r²SCAN+SOC gives a S-for-Sb substitution (site 1 of 2) in In7P2As2Sb3 [I-4m2, No. 119] (1-in-6 replacement) a substitution energy E_sub of -0.22 eV. PBEsol+D3(BJ) gives the neutral Si self-interstitial in Ag2SiTe3 [P21/c, No. 14] (pure-element reservoirs, 24-atom supercell) (remark: doubtful: it includes the strain energy of another functional's geometry) an E_f of 1.06 eV. hybrid DFT (HSE06) gives a Zn-for-Ni substitution (4-fold site) in AuNi5Te8 [I-4m2, No. 119] (1-in-10 replacement) a substitution energy E_sub of -0.11 eV. r²SCAN+D3(BJ) gives CuAsO2 [P-1, No. 2] (remark: without LO-TO splitting) an ω_max(Γ) of 759 cm^-1.